Within r2SCAN+rVV10, trigonal HfS<sub>2</sub> (P-3m1) (1T, tensile strain along [0001] with all other stresses allowed to relax) is found to have a bond distance r_Hf–S (bond with the largest elongation, ε<sub>tensile</sub> = 10%) of 2.542 Å, a bond distance r_Hf–S (bond with the largest elongation, ε<sub>tensile</sub> = 12.5%) of 2.542 Å and a bond distance r_Hf–S (bond with the largest elongation, ε<sub>tensile</sub> = 15%) of 2.542 Å.